PBEsol run on TiVO4 in I-4m2 finished: net moment = 0.16 μB per atom
PET-OMAD-S (machine-learned potential) run on In2Ga3AsN6 in P3m1 (remark: without LO-TO splitting) finished: top optical phonon = 688 cm⁻¹
HSE06 run on manganese(II) bromide, sheet finished: electron affinity = 3.09 eV
PBEsol run on Mg2HgZnS4 in Cm finished: energy of formation = -0.94 eV per atom
MACE-MPA-0 (machine-learned potential) run on ordered W0.375Mo0.625N in P-6m2, -0.75% biaxial strain in the (0001) plane finished: energy relative to the unstrained cell = 3.312 meV/atom, mean in-plane stress, positive in tension = -7.280 GPa
PBEsol run on Ca2Ni6P5 in I4/mmm finished: lattice constant a = 3.825 Å, lattice constant c = 23.59 Å, density = 5.649 g/cm³, mean distance to the nearest neighbour = 2.352 Å, shortest distance from Ni to its first shell of neighbours = 2.238 Å, longest distance from Ni to its first shell of neighbours = 2.705 Å
LDA run on Cu2MgTe2 in P-4m2 (remark: doubtful: so small a gap may close between the k-points) finished: calculated band gap = 0.03 eV
PBE+D3(BJ) run on SSe3SnZr in Pm finished: volume = 24.7 Å³ per atom
r²SCAN run on HgTe6Zn5 in Cm finished: lattice constant a = 7.576 Å, lattice constant b = 13.12 Å, lattice constant c = 7.577 Å, density = 6.046 g/cm³, mean distance to the nearest neighbour = 2.657 Å, β of the conventional cell = 109.5 °
PBEsol run on TiPdNi2Ge4 in Pm finished: energy of formation = -0.33 eV per atom
HSE06 run on marcasite-type iron diselenide in Pnnm (remark: doubtful) finished: calculated band gap = 1.62 eV [lab value: band gap = 0.9 eV]
PBE0 run on NaY2CuS4 in Cmcm, +1.5% uniaxial strain along [001] finished: calculated smallest direct gap = 2.659 eV
PET-MAD-S 1.6 (machine-learned potential) run on HfMoSe4 in P-3m1 (remark: doubtful: it includes the strain energy of another functional's geometry) finished: energy of formation = -0.97 eV per atom
PET-OMat-S (machine-learned potential) run on IrMo3 in Pm-3n finished: energy of formation = -0.11 eV per atom
r²SCAN run on cobalt(II) fluoride in P42/mnm, -1.2% biaxial strain in the (001) plane finished: strain normal to the (001) plane = 1.109 %
r²SCAN run on wurtzite MgTe in P63mc, +1% biaxial strain in the (0001) plane finished: calculated smallest direct gap = 3.036 eV [lab value: unstrained MgTe (β, wurtzite, P63mc): band gap = 3.49 eV (direct)]